First-principles data

Crystal & Symmetry & Theory & Formation energy per atom [eV per atom] \\
\hline
RaAtBr & Pnma & r2SCAN+rVV10 & -2.20 \\
orthorhombic Sn$_3$Co$_2$La$_7$ & No. 65 & r2SCAN meta-GGA & -0.50 \\
orthorhombic Ga$_2$SrTe$_2$Se$_2$ & No. 66 & r2SCAN+rVV10 & -1.03 \\
(NH4)2MgF4 & P21/c & r2SCAN+rVV10 & -1.55 \\
monoclinic PuSrCs$_2$O$_4$ & No. 10 & r2SCAN+U & -2.62 \\
orthorhombic AlPd$_6$Ti$_5$ & No. 71 & r2SCAN meta-GGA & -0.61 \\
tetragonal CdNa$_6$O$_4$ & No. 137 & r2SCAN meta-GGA & -1.37 \\
cubic Ni$_6$Zr$_3$Si$_2$ & No. 229 & r2SCAN meta-GGA & -0.70 \\
tetragonal SnAlPd$_5$ & No. 123 & r2SCAN meta-GGA & -0.56 \\
rhombohedral IrRb$_6$F$_{12}$ & No. 148 & r2SCAN meta-GGA & -2.37 \\
orthorhombic Ru$_3$VNb$_2$ & No. 51 & r2SCAN meta-GGA & -0.28 \\
rhombohedral BiNb$_3$P$_6$O$_{24}$ & No. 146 & r2SCAN meta-GGA & -2.50 \\
rhombohedral HfBi$_2$SrO$_6$ & No. 146 & r2SCAN meta-GGA & -2.37 \\
trigonal Zn$_2$FrF$_6$ & No. 162 & r2SCAN meta-GGA & -2.40 \\
orthorhombic Sn$_6$Au$_2$Mn & No. 71 & r2SCAN meta-GGA & -0.02 \\
orthorhombic IrCa$_2$BaO$_5$ & No. 71 & r2SCAN meta-GGA & -2.44 \\
V2CuSn & P4/mmm & r2SCAN meta-GGA & -0.10 \\
orthorhombic RhMgKF$_6$ & No. 74 & r2SCAN meta-GGA & -2.78 \\
Tl4Tb3TmS8 & R-3m & r2SCAN+rVV10 & -1.74 \\
monoclinic InNiBa$_2$ & No. 8 & r2SCAN+rVV10 & -0.18 \\
TlBiMgBr6 & P-31c & r2SCAN+rVV10 & -1.13 \\
orthorhombic Ga$_2$CuPd$_2$La & No. 65 & r2SCAN meta-GGA & -0.66 \\
tetragonal Au$_3$CaGe & No. 129 & r2SCAN meta-GGA & -0.49 \\
hexagonal Ni$_{13}$Tb$_3$B$_2$ & No. 191 & r2SCAN meta-GGA & -0.42 \\